hexagonal GaN, ($\mathrm{Fe_{Ga}}$ + $\mathrm{In_{Ga}}$) complex, charge 0, spin 5/2, about Cs symmetry, nucleus: Ga with 4 N at 1.94 to 1.95 Å, 3.24 Å from the atom with the most spin, mean of 2 alike by HSE (remark: the isotropic part lacks core polarization) → ⁶⁹Ga A-tensor eigenvalue of least magnitude 4.94 MHz, ⁶⁹Ga A-tensor eigenvalue of intermediate magnitude 5.66 MHz, largest-magnitude principal value of the ⁶⁹Ga hyperfine tensor 8.04 MHz
β-Ga$_{2}$O$_{3}$ (C2/m, #12), $\mathrm{Li_{Ga}}$, charge +1, spin 3/2, on the Ga site with 4 O at a mean 1.84 Å, about Cs symmetry, nucleus: Ga with 6 O at 1.93 to 2.06 Å, 4.39 Å from the atom with the most spin, mean of 2 alike by HSE (remark: the ground state is unsure; the isotropic part lacks core polarization) → ⁶⁹Ga A-tensor eigenvalue of least magnitude -18.7 MHz, ⁶⁹Ga A-tensor eigenvalue of intermediate magnitude -19.1 MHz, largest-magnitude principal value of the ⁶⁹Ga hyperfine tensor -19.5 MHz